A neutral Zn vacancy (next to 3 S and 1 Se) in Mg2Zn3S4Se in Cm (30-atom cell, from the pure elements) was studied in WC (remark: doubtful: it includes the strain energy of another functional's geometry), where its energy of formation equals 3.97 eV.

Within GGA-PBEsol, a neutral vacant P site (site 5 of 6) in Al7P6As in No. 160 (supercell size: 56 atoms, reference: pure elements) is found to have an energy of formation of 3.91 eV.

Within SevenNet-0 (machine-learned potential), a neutral Ti vacancy (site 2 of 2) in Ti2Se3 in P21/m (30-atom cell, Se-rich) is found to have an energy of formation of -1.03 eV.

Within optB88-vdW, a neutral vacant W site (site 1 of 5) in ordered W0.625Mo0.375 in No. 25 (W-rich case, periodic cell with 32 atoms) (remark: doubtful: it includes the strain energy of another functional's geometry) is found to have an energy of formation of 2.99 eV.

Within vdW-DF-cx, a neutral vacant Ag site in YAgSnTe3 in No. 11 (supercell size: 24 atoms, reference: pure elements) (remark: doubtful: it includes the strain energy of another functional's geometry) is found to have an energy of formation of 0.94 eV.

Within r2SCAN+SOC, a neutral Se vacancy in PdBiSe in P3m1 (27-atom cell, from the pure elements) (remark: doubtful: it includes the strain energy of another functional's geometry) is found to have an energy of formation of 1.37 eV.

Neutral antisite La on the Ca sublattice in Ca2LaN2 in No. 166 (supercell size: 35 atoms, reference: pure elements) was studied in rVV10, where its energy of formation equals -0.55 eV.

Within PET-OMat-S (machine-learned potential), a neutral vacant Pd site (8-fold site) in ordered Mg0.5Zn0.5TiPd2 in No. 166 (supercell size: 32 atoms, reference: pure elements) is found to have an energy of formation of 1.72 eV.

A neutral vacant Hf site (site 2 of 2) in ScHf3Ir12 in No. 123 (supercell size: 32 atoms, reference: pure elements) was studied in r2SCAN+D3(BJ)-ATM, where its energy of formation equals 6.07 eV.

A neutral O vacancy (4-fold site) in Pu2O3 in P-3m1 (30-atom cell, O-rich) was studied in GGA-PBEsol (remark: doubtful), where its energy of formation equals 5.19 eV.

A neutral Sc vacancy in CaScCu2Ge2 in P-3m1 (24-atom cell, from the pure elements) was studied in r²SCAN, where its energy of formation equals 3.03 eV.

A neutral vacant Ir site in Y2Ir3Rh in No. 166 (supercell size: 24 atoms, reference: pure elements) was studied in HSE06 (remark: doubtful: it includes the strain energy of another functional's geometry), where its energy of formation equals 2.55 eV.